DFT results

Formula; Symmetry; System; Method; Remark; Result; experimental value
MgTe2; Pnnm; -; r2SCANh; -; "calculated direct gap E_g^dir 1.59 eV; mass density 5.09 g/cm3; E_hull (compound itself excluded from the hull) 40 meV/atom"; -
Ca4Tb2Pb2CO(100) surface; No. 123; -; r2SCAN; -; surface energy 1.05 J m⁻²; -
Ge5Te6; No. 166; -; Eliashberg theory (on r2SCAN's linear response, with PBEsol's spin-orbit correction); -; "clean-limit coherence length (r2SCAN, with any SOC correction) 57 nm; electron–phonon coupling constant times mean square phonon energy (r2SCAN, including any spin–orbit correction) 92 meV²; ω_log 7.4 meV"; -
Cr2S3; No. 167; -; r2SCAN; -; "mass density 3.88 g/cm3; E_hull (compound itself excluded from the hull) 8 meV/atom; E_coh 4.19 eV per atom"; "Cr2S3 (phase not stated): cohesive energy = 4.05 eV per atom (heats of formation); Cr2S3 (rhombohedral, R-3): density = 3.77 g/cm³"
InSiSe3; No. 148; -; r2SCAN+rVV10; -; magnetization M 0.00 Bohr magnetons per atom; -
kesterite Ag2ZnGeSe4; -; temperature: 600, bands: hse06, carriers: electrons, doping: 19; AMSET without the carriers' screening of phonons (r2SCAN's bands fitted to HSE06's, with spin-orbit coupling); -; "electron mobility at 600 K (AMSET) 219 cm²/(V s); μ_e (AMSET, 600 K, second-best axis) 207 cm²/(V s); POP share of the total electron scattering rate at 600 K (pure crystal) 93 %; electron POP scattering rate at 600 K (undoped crystal) 51.0 per ps; AMSET-calculated mobility at 600 K for an electron concentration of 10¹⁹ cm⁻³ 152 cm²/(V s); electrical conductivity at an electron concentration of 10¹⁹ cm⁻³ and 600 K (AMSET) 244 S/cm"; -
(SF3)(BF4); No. 186; (0001)-oriented surface; r2SCAN+rVV10; -; surface energy 0.12 J m⁻²; -
Li2Si(CN2)3; No. 167; -; r2SCANh; -; E_form -0.45 eV per atom; -
TiV11Ga3Si(110) surface; No. 8; -; PBEsol; -; surface energy 2.46 J m⁻²; -
K3LiFeH6; No. 167; -; r2SCAN+rVV10; -; atomic volume 13.1 Å³ per atom; -
SrPb4Se5; No. 87; temperature: 600, bands: hse06, doping: 19; Boltzmann transport with scattering in proportion to the density of states (r2SCAN's bands fitted to HSE06's, with spin-orbit coupling); -; "n-type Seebeck coefficient S (10¹⁹ cm⁻³, 600 K, DOS-proportional scattering) -306 μV K⁻¹; Seebeck coefficient at 600 K and a hole concentration of 10¹⁹ cm⁻³ (scattering rate proportional to the DOS) 407 μV K⁻¹"; -
HgCdSi2As4; No. 82; -; HSEsol; -; magnetization M 0.00 Bohr magnetons per atom; -
Mg3TeO6; No. 206; -; r2SCAN with the gap of HSE06, with independent particles; -; "max. principal optical refractive index extrapolated to zero photon energy 1.77; single-oscillator energy E_0 10.7 eV"; -
V2O5; No. 59; -; G₀W₀@r2SCAN; or more; electron effective mass m* from one-shot GW along the axis of largest mass 50 m0; -
TaTcSi; P-62m; -; r2SCAN; -; "mass density 11.62 g/cm3; E_hull (compound itself excluded from the hull) -59 meV/atom; E_coh 6.95 eV per atom; DOS at the Fermi level 0.68 per eV per atom"; -
Al4GeSiTe2; No. 156; -; HSE06; -; "Δn at 248 nm (HSE06 bands) 1.214; refractive index n at 248 nm from the HSE06 band structure 2.54"; -
Ba2ZrNbO6(210) surface; No. 225; -; r2SCAN; -; surface energy 1.35 J m⁻²; -
MgAu2O4(001) surface; No. 20; -; r2SCAN; -; surface energy 1.23 J m⁻²; -
Rh13Ag3In14; No. 123; -; r2SCAN; -; E_form -0.44 eV per atom; -
Zr3Nb4In; No. 123; -; r2SCAN+rVV10; -; bulk modulus B_0 128 GPa; -
Ba3Ta2O5N2; No. 36; -; r2SCANh; -; "ε_∞ 5.17; lowest optical phonon frequency ω_opt(Γ) 67 cm-1; top of the phonon spectrum at Γ with the LO–TO correction applied 980 cm-1"; -
Mg4P6ON12; No. 217; -; derived from first-order quasi-harmonic phonons in HSE06 (with r2SCAN's k-mesh correction); -; thermoelastic relaxation strength at 300 K (HSE06) 2.16 parts per thousand; -
Hg4ZnAs2Cl4; No. 82; -; r2SCAN+rVV10; -; "mass density 5.36 g/cm3; E_hull (compound itself excluded from the hull) 36 meV/atom; E_coh 2.09 eV per atom"; -
(OF2)(SF6); No. 8; -; r2SCAN+rVV10; -; bulk modulus B_0 9 GPa; -
Sn2TaSe2; No. 42; -; r2SCAN, for the best-conducting or the mean polarisation; -; E_pl of the lowest plasmon mode (best-conducting or average polarization) 4.19 eV; -
Cs2HgGe; No. 63; -; r2SCAN; -; "mass density 5.40 g/cm3; E_hull (compound itself excluded from the hull) 29 meV/atom; E_coh 1.68 eV per atom"; -
CaMnPH; No. 129; -; r2SCAN; -; bulk modulus B_0 55 GPa; -
Nb5Si3(112) surface; No. 140; -; r2SCAN; -; surface energy 2.40 J m⁻²; -
MgBe5N4; No. 186; -; MPB, on r2SCAN with the gap of HSE06; -; lower wavelength bound of a waveguide's anomalous-dispersion regime 521 nm; -
Cu2HgGeTe3S; No. 8; -; r2SCAN+rVV10; -; E_form -0.17 eV per atom; -
Ra4Pb3Sn; No. 25; -; isotropic Eliashberg theory in r2SCAN; -; isotropic Eliashberg T_c (r2SCAN) 0.0 K; -
AgGa2Si2AsP4; No. 1; -; r2SCAN; -; "E_hull (compound itself excluded from the hull) 7 meV/atom; E_coh 3.72 eV per atom"; -